First-principles data

r²SCAN predicts that IrSiZr4 (P4/mcc) has a N_4d(E_F) of Zr in states/(eV·Zr atom) of 1.24, a N_5d(E_F) of Ir in states/(eV·Ir atom) of 0.43 and a N_3p(E_F) of Si in states/(eV·Si atom) of 0.21.

r²SCAN+rVV10 predicts that C15H13Cl3EuN3O (P-1) has a m_e* at 2° from b of 31 m₀.